| formula | space group | functional | bulk modulus [GPa] |
|---|---|---|---|
| YNiZn | #189 | r2SCAN meta-GGA | 94 |
| Sm2MgSe4 | #227 | r2SCAN meta-GGA | 54 |
| LaIrAl4 | #51 | r2SCAN meta-GGA | 100 |
| hexagonal ZrPt3 | - | r2SCAN meta-GGA | 241 |
| Ba9Ge4O | #87 | r2SCAN meta-GGA | 27 |
| Ga4V2O9 | #12 | r2SCAN meta-GGA | 180 |
| Mg2SiSe4 | #62 | r2SCAN meta-GGA | 49 |
| GaAlAsP | #9 | r2SCAN meta-GGA | 81 |
| Mg2Ni3Sn2 | #160 | r²SCAN+rVV10 | 110 |
| Cu2Al6O5(BO3)4 | #8 | r²SCAN+U | 136 |
| Ni5Zn2Sb | Cmmm | r2SCAN meta-GGA | 168 |
| LaY3Se6 | P21/m | r²SCAN+rVV10 | 66 |
| Ba4Tm6O13 | #45 | r2SCAN meta-GGA | 106 |
| ScHf5N5 | #160 | r2SCAN meta-GGA | 238 |
| Er3InN | #221 | r2SCAN meta-GGA | 100 |
| Y3Cu2Ga7 | #65 | r2SCAN meta-GGA | 88 |